Calculated properties

compound, space group, system, theory, result
CuPt-ordered GaP0.5As0.5, "R3m, #160", "Si_{Ga} defect (next to 1 As and 3 P), 7.14% Si doping", DFT (PBEsol), lattice parameter a 3.929 angstrom; unit-cell parameter c 19.20 angstrom; average bond length at the dopant site (4 nearest neighbors) 2.334 angstrom; lattice volume change on a per-atom basis 0.223 %
rhombohedral InAlO3, "R32, #155", -, DFT (PBEsol), lattice parameter a 5.192 angstrom; unit-cell parameter c 13.61 angstrom
triclinic Al2GaP3, "P1, #1", "Ge_{Al} defect (site 2 of 4), on 1 of 8 sublattice sites", DFT (PBE), lattice parameter a 3.907 angstrom; unit cell dimension b 6.380 angstrom; unit-cell parameter c 10.29 angstrom; average bond length at the dopant site (4 nearest neighbors) 2.440 angstrom; lattice volume change on a per-atom basis 0.592 %
TaNbO5, P2/m, -, DFT (LDA), lattice parameter a 5.588 angstrom; unit cell dimension b 3.503 angstrom; unit-cell parameter c 11.75 angstrom; conventional-cell β 90.00 °
HfZrO4, I41/a, "N substituting for O, 6.25% N", DFT (r2SCAN), lattice parameter a 5.131 angstrom; unit-cell parameter c 10.34 angstrom; average bond length at the dopant site (2 nearest neighbors) 2.133 angstrom; lattice volume change on a per-atom basis 1.390 %
cubic rhenium trioxide, "Pm-3m, #221", "Cl_{O} defect, on 1 of 24 sublattice sites", DFT (PBEsol), lattice parameter a 3.764 angstrom; average bond length at the dopant site (2 nearest neighbors) 2.311 angstrom; lattice volume change on a per-atom basis -0.271 %
cubic ReLiSrBaO6, "F-43m, #216", -, DFT (PBE), lattice parameter a 8.075 angstrom
VPtNi, Imm2, "Li substituting for Ni, 20% Li", DFT (PBE), lattice parameter a 2.700 angstrom; unit cell dimension b 3.686 angstrom; unit-cell parameter c 7.969 angstrom; average bond length at the dopant site (12 nearest neighbors) 2.679 angstrom; lattice volume change on a per-atom basis 0.509 %